Computed values

Crystal, Symmetry, Functional, Result
rhombohedral HfSn3S7Se, R3m, PET-OMat-S (machine-learned potential), C44 20.50 GPa; ν (Hill average) 0.239; isotropic aggregate VP 3.778 km/s; shear sound speed (polycrystalline) 2.214 km/s; elastic-constant Debye temperature TD 251.1 K
rhombohedral BaInCu2, R3m, HSE, C44 -1.42 GPa
tetragonal ZrTaNb, I4mm, PET-OMat-S (machine-learned potential), C44 18.63 GPa; ν (Hill average) 0.394; isotropic aggregate VP 4.025 km/s; shear sound speed (polycrystalline) 1.685 km/s; elastic-constant Debye temperature TD 209.4 K
tetragonal Y4RuCu3, P4/mmm, PET-OMat-S (machine-learned potential), C44 35.55 GPa; ν (Hill average) 0.304; isotropic aggregate VP 4.383 km/s; shear sound speed (polycrystalline) 2.324 km/s; elastic-constant Debye temperature TD 281.9 K
tetragonal VPd2Ag, P4/mmm, PET-OMat-S (machine-learned potential), C44 68.74 GPa; ν (Hill average) 0.331; isotropic aggregate VP 4.468 km/s; shear sound speed (polycrystalline) 2.246 km/s; elastic-constant Debye temperature TD 301.7 K
ScZn3GaO6, R3m, PET-MAD-S 1.6+D3(BJ) (machine-learned potential), C44 45.52 GPa; ν (Hill average) 0.350; isotropic aggregate VP 6.737 km/s; shear sound speed (polycrystalline) 3.233 km/s; elastic-constant Debye temperature TD 481.2 K
GaAl2PBi2, P3m1, PET-OMAD-S (machine-learned potential), C44 20.82 GPa; ν (Hill average) 0.309; isotropic aggregate VP 3.656 km/s; shear sound speed (polycrystalline) 1.921 km/s; elastic-constant Debye temperature TD 211.3 K
tetragonal La2P, I41/amd, MACE-MPA-0 (machine-learned potential), C44 14.88 GPa; ν (Hill average) 0.277; isotropic aggregate VP 3.623 km/s; shear sound speed (polycrystalline) 2.011 km/s; elastic-constant Debye temperature TD 205.9 K
tetragonal SrZrO2Se, P4mm, PET-OMAD-S (machine-learned potential), C44 17.24 GPa; ν (Hill average) 0.338; isotropic aggregate VP 5.147 km/s; shear sound speed (polycrystalline) 2.548 km/s; elastic-constant Debye temperature TD 319.2 K
tetragonal RhAu2Zn4, I4/mmm, PET-OMat-S (machine-learned potential), C44 55.89 GPa; ν (Hill average) 0.325; isotropic aggregate VP 4.018 km/s; shear sound speed (polycrystalline) 2.046 km/s; elastic-constant Debye temperature TD 267.3 K
trigonal Cd3HgSTe3, P3m1, Stillinger-Weber (force field), C44 19.20 GPa; ν (Hill average) 0.302; isotropic aggregate VP 3.450 km/s; shear sound speed (polycrystalline) 1.839 km/s; elastic-constant Debye temperature TD 193.8 K
cubic Ir2CuAl, Fm-3m, HSE, C44 150.5 GPa; ν (Hill average) 0.294; isotropic aggregate VP 5.224 km/s; shear sound speed (polycrystalline) 2.820 km/s; elastic-constant Debye temperature TD 397.2 K
trigonal CsZnInBr6, P312, PET-OMAD-S (machine-learned potential), C44 5.46 GPa; maximum zone-centre vibrational frequency of the computational cell 193.0 1/cm; ν (Hill average) 0.328; isotropic aggregate VP 2.384 km/s; shear sound speed (polycrystalline) 1.207 km/s; elastic-constant Debye temperature TD 121.7 K
hexagonal LaIr3Pt2, P6/mmm, PET-OMat-S (machine-learned potential), C44 89.21 GPa; ν (Hill average) 0.317; isotropic aggregate VP 4.316 km/s; shear sound speed (polycrystalline) 2.233 km/s; elastic-constant Debye temperature TD 282.0 K
CaZnAl6, P4/mmm, MACE-MPA-0 (machine-learned potential), C44 30.34 GPa; ν (Hill average) 0.304; isotropic aggregate VP 5.728 km/s; shear sound speed (polycrystalline) 3.037 km/s; elastic-constant Debye temperature TD 374.4 K
tetragonal AgHg2InS4, I-42m, PET-MAD-S 1.6 (machine-learned potential), C44 17.59 GPa; ν (Hill average) 0.403; isotropic aggregate VP 3.356 km/s; shear sound speed (polycrystalline) 1.351 km/s; elastic-constant Debye temperature TD 155.1 K